Simulation summary

Ba<sub>2</sub>PbTe<sub>3</sub> (Immm, no. 71) by r²SCAN shifted to the HSE06 gap + spin-orbit coupling => long-wavelength refractive index 2.93, ε<sub>∞</sub> 8.56, optical constant n at 589 nm 3.77, optical anisotropy Δn in the long-wavelength limit 0.303, Δn(589 nm) 1.109, E<sub>onset</sub> (direct absorption, α = 1/μm) 1.86 eV
Ba<sub>3</sub>Fe<sub>2</sub>WO<sub>9</sub> (P-3m1, no. 164) by r²SCAN+U => main component V<sub>zz</sub> of the EFG tensor at Fe 1.66 ×10²¹ V/m², asymmetry parameter η of the Fe EFG tensor 0.00, main component V<sub>zz</sub> of the EFG tensor at W 1.01 ×10²¹ V/m², asymmetry parameter η of the W EFG tensor 0.00
ZrTa<sub>3</sub>V<sub>8</sub> (P3m1, no. 156) by r²SCAN => spectral reflectance R(λ) at 450 nm 63 %, spectral reflectance R(λ) at 550 nm 63 %, spectral reflectance R(λ) at 633 nm 62 %, spectral reflectance R(λ) at 650 nm 62 %
Li<sub>2</sub>MgPd<sub>3</sub>O<sub>8</sub> (R-3m, no. 166) by r²SCAN => number of electrons in occupied 4d states per Pd atom 7.9, palladium 4d band centre (filled states only, valence band top at zero) -3.74 eV, number of electrons in occupied 2p states per O atom 5.0, oxygen 2p band centre (filled states only, valence band top at zero) -2.94 eV
NbS<sub>2</sub>I<sub>2</sub> (P-1, no. 2) by r²SCAN => electronic band gap at the r2SCAN level without SOC 1.55 eV
CsKUSe<sub>4</sub> (Cmcm, no. 63) by r²SCAN+rVV10 => number of electrons in occupied 5p states per Cs atom 6.0, cesium 5p band centre (filled states only, valence band top at zero) -7.89 eV, number of electrons in occupied 3p states per K atom 6.0, potassium 3p band centre (filled states only, valence band top at zero) -13.80 eV, number of electrons in occupied 6d states per U atom 3.0, number of electrons in occupied 5f states per U atom 2.9
RbKMnCl<sub>6</sub> (P312, no. 149) by r²SCAN+U+rVV10 => main component V<sub>zz</sub> of the EFG tensor at Rb -0.20 ×10²¹ V/m², asymmetry parameter η of the Rb EFG tensor 0.00, magnitude of e²qQ/h at the Rb site 0.658 MHz, position of the highest-frequency peak in the rubidium NQR spectrum 0.329 MHz, main component V<sub>zz</sub> of the EFG tensor at K 1.93 ×10²¹ V/m², asymmetry parameter η of the K EFG tensor 0.00
La<sub>3</sub>Pt<sub>4</sub>Sn<sub>4</sub> (Immm, no. 71) by r²SCAN => number of electrons in occupied 5d states per La atom 2.0, occupied La 5d band centre relative to E<sub>F</sub> -2.38 eV, number of electrons in occupied 4f states per La atom 0.2, occupied La 4f band centre relative to E<sub>F</sub> -1.74 eV, number of electrons in occupied 5d states per Pt atom 9.1, occupied Pt 5d band centre relative to E<sub>F</sub> -3.28 eV